Simulation summary

GaAlAs2 (Pmn21), (110) surface, 10.8 Å film; LDA; theoretical minimum direct band gap: 0.994 eV
ordered GaTe0.25Se0.75 (Cm); LDA; theoretical minimum direct band gap: 0.529 eV